Calculated properties

| crystal | space group | system | theory | remark | result | experiment |
|---|---|---|---|---|---|---|
| tetragonal Hg3SeTe2 | I-4m2 | (100) surface, thickness t = 6.8 Å | rSCAN | - | IP 5.18 eV | - |
| trigonal Sn2PtSc6 | P31m | Sb(Sn) center, sublattice concentration 1/12 | SCAN+rVV10 | - | near-Fermi-level density of states (DOS, window half-width ≈ 0.4 eV) 1.161 states/eV per atom | - |
| In2Al5P2As5 | R3m | - | DFT (PBEsol) | - | C13 38.28 GPa; C33 136.6 GPa; C44 31.60 GPa; VRH Poisson's ratio 0.279; empirically predicted hardness H_V 5.508 GPa | - |
| stannite-type SnHgCu2Te4 | - | - | DFT (r2SCAN) | - | cell length a 6.258 Å; cell length c 12.37 Å | a = 6.191, c = 12.263 Å (stannite, 300 K) |
| Zr6AlAs2 | - | (10-10) film, about 13 Å thick (on the ordered crystal's own axes), with Sc for the outermost Zr | DFT (PBEsol) | - | near-Fermi-level density of states (DOS, window half-width ≈ 0.2 eV) 0.780 states/eV per atom | - |
| rhombohedral Al2PtBa | R3m | - | hybrid DFT (HSE06) | - | computed energy band gap 0.00 eV | - |
| monoclinic Ge3Se4 | C2/m | (010) surface, thickness t = 9.3 Å | DFT (r2SCAN) | - | near-Fermi-level density of states (DOS, window half-width ≈ 0.2 eV) 0.284 states/eV per atom | - |
| SrScAgTe2Se | Cmc21 | - | DFT (r2SCAN) | - | formation energy per atom -1.38 eV/atom | - |
| wurtzite-kesterite ZnCu2SiS4 | - | Ge(Si) center, sublattice concentration 1/4 | DFT (r2SCAN) | - | substitutional energy 0.96 eV | - |
| orthorhombic Pt2Sc3Mg | Pmc21 | Pt(Mg)^{0} center, 24-atom supercell, elemental reference states | PET-OMAD-S (machine-learned potential) | - | formation energy E_f -0.55 eV | - |
| trigonal Zn5HgS4Se2 | P3m1 | - | hybrid DFT (HSE06) | - | computed widest gap in the density of states around E_F 1.813 eV; computed E_LUMO − E_HOMO 1.813 eV | - |
| hexagonal Al3Rh | P63/mmc | (11-20) surface, thickness t = 4.3 Å | HISS | doubtful | work function Φ 4.75 eV | - |
| rhombohedral Ga4CuIr2Sr | R-3m | (11-20) surface, thickness t = 4.2 Å | DFT (PBEsol) | - | computed energy band gap 0.00 eV | - |
| monoclinic In5CPN3 | Cm | - | DFT (PBEsol) | doubtful: the cells may differ in a second way, such as a distortion that only some of them made, so their differences needn't come from the stated change | near-Fermi-level density of states (DOS, window half-width ≈ 0.4 eV) 0.312 states/eV per atom | - |
| monoclinic CsH4MnO2F4 | C2/c | V(F)^{0} center (site 2 of 2), 24-atom simulation cell | SCAN+rVV10 | - | total magnetization of the cell 9 μ_B; maximum local spin moment 4.527 μ_B | - |
| Ga3PAs2 | Pm | neutral P interstitial, 24-atom cell, from the pure elements | vdW-DF-cx | doubtful: it includes the strain energy of another functional's geometry | formation energy E_f 3.54 eV | - |
| alpha-TeO2 | P41212 | H(O) center, sublattice concentration 1/16 | MACE-MPA-0 (machine-learned potential) | - | substitutional energy 2.58 eV | - |
| tetragonal ZnAgCr4Se8 | I-4m2 | Br(Se) center (next to 1 Ag and 3 Cr), sublattice concentration 1/16 | HISS | - | total magnetization of the cell 23.09 μ_B; maximum local spin moment 3.195 μ_B | - |
| H2HgNCl | Pmma | - | HSE06+D3(BJ) | - | computed widest gap in the density of states around E_F 3.699 eV; computed E_LUMO − E_HOMO 3.699 eV | - |
| HfZr2Ag | P4/mmm | (110) surface, 6.7 Å film | DFT (r2SCAN) | - | work function Φ 3.86 eV | - |
| orthorhombic CuYO3 | Pbcm | (010) surface, thickness t = 18.2 Å | DFT (r2SCAN) | - | E_vac − E_CBM 4.84 eV | - |
| RbCaCl3 | R3c | (11-20) surface, 3.8 Å film | hybrid DFT (HSE06) | - | specific surface energy 0.25 J/m^2 | - |
| monoclinic Al3PAs2 | C2 | - | DFT (r2SCAN) | - | effective mass of electrons 0.30 m₀ | - |
| monoclinic AuLaS2 | C2/m | - | MACE-MPA-0 (machine-learned potential) | without LO-TO splitting | highest optical phonon frequency at Γ 361 cm-1 | - |